At the rev-vdW-DF2 level, additional O adatom on Ru(0001) already carrying 7.5 O atoms/nm² (1.59 nm² of surface per periodic cell) (remark: this method missed its lab check on clean surfaces; the clean surface's cell may differ in width) shows a change in adsorption energy relative to the clean surface (positive = weaker binding) of 0.73 eV.